DFT results

Pt2PdNi5 (#160), Ag replacing Ni (AgNi) (site 1 of 5), 5% Ag-doped / PBEsol / DOS near EF (about ±0.4 eV): 1.423 states/eV per atom / spin polarisation in the vicinity of the Fermi level: -59.61 % / net spin magnetization integrated over the cell: 16.12 μ_B / maximum atom-resolved spin moment: 0.789 μ_B
TiMoS2Se2 (P3m1), Br substituting for S (next to 3 Ti), 1 in 8 / r2SCAN+D3(BJ) / DOS near EF (about ±0.4 eV): 0.315 states/eV per atom